Computed values

When a neutral Nb vacancy in NbMo5Pt2 (space group P-4m2) (32-atom cell, from the pure elements) is calculated with DFT-PBEsol, the formation energy is 3.1 eV.
We ran DFT-r2SCAN on the V$_{3}$W$_{3}$Ge$_{2}$ (10$\bar{1}$0) surface (space group R32, #155) (5.9 Å slab) and found that its mean distance to the nearest neighbour is 2.476 Å, its distance between the film's outermost nuclei is 4.519 Å and its shortest distance between two atoms is 2.394 Å.
We ran SevenNet-0 (machine-learned potential) on P on the O site in pyrite iridium(IV) oxide (site fraction 1/16) and found that its substitution energy is 3.0 eV.
We ran DFT-r2SCAN on Se substituting for As (site 3 of 4) in Ga6Al2As7Sb (space group Pmm2) (1 in 14) and found that its lattice constant a is 8.110 Å, its lattice constant b is 8.185 Å, its lattice constant c is 5.743 Å, its mean distance from the doped site to its 4 nearest neighbours is 2.577 Å and its change in volume per atom is 1.391 %.
When Cl on the As site in cadmium diarsenide (CdAs$_{2}$) (space group I4$_{1}$22, #98) (site fraction 1/16) is calculated with DFT-HSE06 (remark: doubtful: it includes the strain energy of another functional's geometry), the substitution energy is 1.0 eV.
We ran rev-vdW-DF2 on the (001) surface of Cs2MgCl4 (space group I4/mmm) (8.4 Å film) and found that its electron affinity is 1.4 eV.
When neutral N on the P site in Ga$_{4}$AlN$_{4}$P (space group Imm2, #44) (supercell of 50 atoms) is calculated with DFT-r2SCAN, the density of states within about 0.4 eV of the Fermi level is 0.023 states/eV per atom.
When the Zr$_{2}$ZnN (001) surface (space group Cmcm, #63) (8.8 Å slab) is calculated with DFT-r2SCAN, the theoretical band gap is 0.0 eV.